Calculated properties

| Compound | Case | Theory | Remark | Thermodynamically stable charge state with the Fermi level at the Ge valence band maximum [e] | Equilibrium defect charge for the Fermi level at EC of Ge [e] |
|---|---|---|---|---|---|
| interstitial H near the interface of GeO2 on Ge(001) | 6.3 Å into the Ge from interface 1, bonded to 2 Ge at charge +1, bonded to 1 Ge at charge -1 | HSE06 | one site in one model; shallow levels aren't counted; its depth differs with its charge | 1 | -1 |
| Ge dangling bond (backed by two Ge and one O) with P in place of the Ge near the interface of HfO2 on Ge(001) | at a depth of 0.3 Å in Ge, measured from interface 2 between its lower (001) face and HfO₂ | TASK | one site in one model; shallow levels aren't counted; includes a wider rearrangement of the stack | 0.00 | -2 |